{"compound": "PbGa2O4", "space_group": "Fd-3m", "method": "HSE", "calculated energy band gap [eV]": 3.13}
{"compound": "CuNb2O6", "space_group": "P-1", "method": "GW (G0W0@r2SCAN)", "remark": "not the ground state", "calculated energy band gap [eV]": 3.27, "experimental value": "CuNb2O6 (phase not stated): band gap = 1.9 eV (powder, p-type, solution combustion synthesis, calcined at 600 C)"}